Simulation summary

We ran r2SCAN+rVV10 on a surface O atom (bonded to 3 Hf; 2.7 Å below the adsorbate-free surface's top heavy atom) beside intact adsorbed SiMe3(NMe2) on clean m-HfO2(001) (areal coverage of 0.95 per square nanometer) (remark: the surface is metastable, as it has a lower form; a bond of the surface opens) and found that its shortest O–Hf bond is 2.02 angstrom and its maximum bond distance r_max(O–Hf) is 2.24 angstrom.